Computed values

At the DFT-HSE06 level, AuNi3 in Pm-3m shows an E$_{f}$ of 0.11 eV/atom.
At the vdW-DF2 level, tetragonal Au$_{5}$SiSb in P4/mmm shows an average DOS within approximately ±0.2 eV of the Fermi level of 0.283 states/eV per atom.
At the rVV10 level, triclinic BiSbP$_{2}$S$_{2}$ in P1 shows a highest Gamma-point phonon wavenumber of the calculated cell of 428.4 cm^-1.
According to DFT-r2SCAN, Cs2TlInBr4 in P2/m has an orientationally averaged electronic relative permittivity ε$_{r}$,∞ of 3.311 and a long-wavelength index of refraction (isotropic average) of 1.820.
According to r2SCAN+SOC, D022 TaNi3 in I4/mmm has an average DOS within approximately ±0.2 eV of the Fermi level of 0.368 states/eV per atom and a mean carrier speed at the Fermi energy of 4.456 10⁵ m/s.
At the DFT-r2SCAN level, tetragonal BaLa$_{2}$Ag in P4mm shows a (ρλ)_ab of 18.50 10⁻¹⁶ Ω m² and a (ρλ)_c of 17.80 10⁻¹⁶ Ω m².
At the DFT-r2SCAN level, trigonal ScGeIO$_{6}$ in P312 (remark: doubtful: two programs disagree under PBEsol) shows a lowest zone-center optical phonon frequency (negative if imaginary) of -103.3 cm^-1.
According to AM05, cubic BaSrZn in F-43m has an atomic volume of 41.3 A^3/atom.
According to DFT-r2SCAN, monoclinic LaGa$_{2}$Cu$_{3}$O$_{6}$ in C2/m has a hole conductivity effective mass (directional harmonic mean) of 2.096 m0, a Voigt–Reuss–Hill shear modulus of 46.44 GPa, a VRH Young's modulus of 125.6 GPa, a highest Gamma-point phonon wavenumber of the calculated cell of 717.6 cm^-1, a VRH Poisson's ratio of 0.352 and a polycrystalline longitudinal sound velocity of 5.797 km s⁻¹.
At the DFT-PBEsol level, rhombohedral strontium zinc oxide in R-3m shows an E$_{f}$ of -2.04 eV/atom.
According to Hartree-Fock, Mg2AgGaTe4 in I-42m has a theoretical E$_{g}$ (direct) of 7.863 eV.
According to r2SCAN+D3(BJ)-ATM, orthorhombic calcium stannate in Cmcm (under uniaxial strain of +2% in the [100] direction, other dimensions fixed) has an ε(0) of 12.9. In experiments on unstrained CaSnO3 (perovskite, Pnma), the static permittivity is 14 (ceramic, 293 K, at 1 MHz).